Computed values

adsorbate-free Ir(111), band of the umbrella of CH3 bonded to Al and Ir (one mode per cell) at the reacting site before the step Cl* + AlMe2* → AlMe2Cl (earlier: AlMe2Cl monomer dissociates at its bond to Cl), supercell cross-section 1.0 nm² / rev-vdW-DF2 (remark: such values missed their lab check in r2SCAN+rVV10) / harmonic wavenumber 1204 cm-1
wurtzite-phase AlN(0001) layer between two platinum (111) contacts held at the same potential, 8 cation planes thick, fcc Pt strained to fit the film, single domain, with 1/3 F added for each outermost cation at its top interface, polarized toward the top interface / TASK on r2SCAN+rVV10 geometries (remark: the same calculation in HSE06 missed its lab check; an electrode reconstructed) / electron barrier (interface that the polarization points away from) 4.35 eV / electron barrier (interface that the polarization points toward) 3.71 eV / hole barrier (interface that the polarization points away from) 1.64 eV / hole barrier (interface that the polarization points toward) 2.28 eV
HfZrO4 (space group Pc), F on O's site next to Y on Hf's site, polar orthorhombic phase, Hf and Zr in alternate (001) planes, charge 0, on the O site with 2 Hf at 2.04 to 2.13 Å and 1 Zr at 2.17 Å, atom: Hf with 6 O at 2.03 to 2.22 Å and 1 F at 2.22 Å, 2.2 Å from the defect / PBEsol ΔSCF on r2SCAN geometries (remark: such values missed their lab check, which had only other elements; the frozen core may make Hf's shifts 10 to 20% too large) / core-level Hf 4f binding-energy shift (relative to the perfect crystal) 0.19 eV
ordered GeSe0.25S0.75 (space group P-1), In substitutional on Ge, ordered alloy, site 2i, nearest neighbors S ×3, mean distance 2.44 Å, μ set to pure-element values / DFT-HSE06 (remark: not checked against measurements) / formation energy with Fermi level in mid gap -0.28 eV / most stable charge with Fermi level in mid gap -1 e / formation energy with Fermi level at valence band top (charge +1) -0.57 eV / formation energy with Fermi level at valence band top (charge 0) -0.09 eV / formation energy with Fermi level at valence band top (charge -1) 0.54 eV
a bilayer of SnSSe (Se-Sn-S from the bottom) on SnSe2 with its upper layer shifted 5/6 of the cell's long diagonal from AbC CbA stacking, sites lettered from the bottom, anions in capitals, strained to a common lattice, AbC AcB is at 1/3 / r2SCAN+rVV10 (remark: not checked against measurements) / energy relative to AbC AcB stacking 55.83 meV per unit cell / interlayer spacing between the facing atomic planes 3.597 Å / electrostatic potential step (vacuum above minus below) -299.8 mV
Hf2Si2O5N2 with an amorphous structure, reaction Si-O + NH3 → Si-NH2 + H-O of one molecule with one Si-O bond, at one 1.61 Å bond picked for a low product, with the attacked Si bonded to 3 O and 1 N, and the leaving O to 1 Si and 1 Hf at an angle of 97° to the bond / r2SCAN+rVV10 (remark: a learned potential made the glass; the highest of 2 saddles) / zero-point correction to the transition-state energy (relative to the free gas and the empty glass) -0.01 eV
WOF4 adsorbed on Si-terminated tetragonal WSi2(112) precovered with 5.6 I per nm², 1.24 nm² cell / rev-vdW-DF2 (remark: the surface itself rearranges; the layer has a lower arrangement that the search missed; may include a further rebuilding of the surface) / net Bader charge on the adsorbate -0.15 e / work function change on adsorption 0.33 eV / highest harmonic wavenumber of the adsorbate 1024 cm-1
Ru2Al3 (space group I4/mmm), W on Al's site, the lowest of the inequivalent sites / PBEsol on r2SCAN geometries (remark: not checked against measurements) / solution energy (against bulk W and bulk Al) 0.90 eV
ZnO (P63mc) with Cd on 1.39% of the Zn sites (5.9×10²⁰ cm⁻³), periodic array of neutral dopants, at the undoped r2SCAN lattice, no spin-orbit coupling / TASK on r2SCAN geometries (remark: the same calculation in HSE06 missed its lab check) / calculated change in the band gap on doping (between the host-like band edges) -0.027 eV
Ga-Zn-O in the amorphous phase (Ga:Zn at. ratio 2:1), Ga atom (bonded to 5 O; to 4 O without the defect; 3.23 Å from the defect) at an O vacancy holding one H (charge -1; as H on metal; the missing O was bonded to 2 Ga and 1 Zn; nearest metals Zn at 1.8 Å, Ga at 1.8 Å, Ga at 2.4 Å, Ga at 3.0 Å and Ga at 3.2 Å) / DFT-r2SCAN (remark: not checked against measurements; a learned potential made the glass; it may ionize in a larger cell; metals trap two of the electrons; without the cell's charged background, about 0.2 eV higher per unit of positive charge; with the core hole its sign may differ) / initial-state Ga 1s binding-energy shift (relative to its element's mean in the defect-free film) -0.61 eV / initial-state Ga 1s binding-energy shift (relative to the same atom without the defect) -0.51 eV
monoclinic O2Zr, Sc substitutional on Zr next to a Cl substitutional on O, charge 0, on the O site with 3 Zr at 2.05 to 2.16 Å, atom: Cl with 1 Sc at 2.39 Å, 4 Zr at 2.43 to 3.30 Å and 8 O at 2.67 to 3.00 Å, part of the defect / DFT-r2SCAN / Bader charge of Cl (ground state) -0.69 e
rhombohedral AlLaO3, interstitial S diffusion, path: the lowest for long-range travel along one line, charge +2 / DFT-PBEsol (remark: rough, as the host's stress is far from linear; a rival form or path lies close; an unconfirmed saddle; not checked against measurements) / lowest principal value of the saddle's elastic dipole less the ground state's orientation average (positive if it expands the crystal) -1.7 eV / middle principal value of the saddle's elastic dipole less the ground state's orientation average (positive if it expands the crystal) 6.2 eV / highest principal value of the saddle's elastic dipole less the ground state's orientation average (positive if it expands the crystal) 11.0 eV
In-Zn-O in the amorphous phase (In:Zn at. ratio 5:1), O atom (neighbours In at 2.12 Å (which has 6 O), In at 2.19 Å (5 O), In at 2.23 Å (6 O), In at 2.23 Å (5 O); 2.9 Å from the defect) at an O vacancy holding one H (charge +1; as H on metal; the missing O was bonded to 3 In; nearest metals In at 2.0 Å, In at 2.0 Å, In at 2.2 Å, Zn at 3.3 Å and In at 3.6 Å) / DFT-r2SCAN (remark: such values missed their lab check; a learned potential made the glass) / quadrupole coupling C_Q of ¹⁷O -2.55 MHz / field-gradient asymmetry η 0.49
amorphous HfSiO4, reaction Si-O + CH3OH → Si-OCH3 + H-O of one molecule with one Si-O bond, at one 1.63 Å bond picked as typical, with the attacked Si bonded to 4 O, and the leaving O to 1 Si and 1 Hf at an angle of 137° to the bond / r2SCAN on r2SCAN+rVV10 geometries (remark: barely checked against measurements; a learned potential made the glass; other bonds change too; probably about 0.2 eV too low, to judge by coupled cluster on molecules; the search is unsure in glasses with a metal; the highest of 2 saddles; includes the molecule's move from another atom, where it may react more easily; the attacked bond doesn't fully break; a higher saddle may lie on the way) / activation barrier (from the molecule's lowest state beside the bond) 1.92 eV
added argon atom in amorphous Ti37Al27C36, averaged over the simulated samples, no tunneling contribution / PBEsol + harmonic transition-state theory on rescaled r2SCAN geometries and vibrations (remark: not checked against measurements; a site's energy may be too low, if the glass itself settled; a saddle's energy may be too low, if the glass itself settled; a most stable site has a host atom moved to another place, and a lower one may have been missed; an unconverged hop may be higher; mostly host atoms move at a saddle, so the prefactor is poor; leaves out a cell with no converged saddle; for H in metallic glasses such barriers are mostly above the measured ones; a learned potential made the glass; may be off by several orders of magnitude) / log10 of the diffusivity in m²/s (25 °C) -56.3 / log10 of the diffusivity in m²/s (100 °C) -46.5 / log10 of the diffusivity in m²/s (400 °C) -29.0
ordered Mg0.75Cd0.25Te (space group P-43m), Sb substitutional on Mg, ordered alloy / DD-RSH-CAM / distance from the Sb atom to its nearest neighbour, Te (charge -1) 2.97 Å / displacement of the Sb atom from the lattice site (charge -1) 1.08 Å / distance from the Sb atom to its nearest neighbour, Cd (charge -2) 2.84 Å / displacement of the Sb atom from the lattice site (charge -2) 1.54 Å